First-principles data

Formula & Space group & Theory & Transverse wave speed cT in a polycrystalline solid [km s⁻¹] & Debye temperature derived from elastic moduli [K] \\
\hline
Sc2Co4BCSi2 & Amm2 & MACE-MPA-0 (machine-learned potential) & 3.631 & 532.2 \\